Task: estimate the rev-vdW-DF2 result for the reaction Al(N(CH3)2)(acac)* → Al(N(CH3)2)* + acac* on Al-terminated Ni2Al3(10-11) (acac: acetylacetonate).
Answer: breaking Al-O bond distance at the TS 3.62 Å, magnitude of the imaginary vibrational wavenumber at the saddle point, slab kept rigid 56 1/cm, net charge on the adsorbate at the saddle point (Bader partitioning) -2.73 e and ZPE correction to the forward barrier -0.07 eV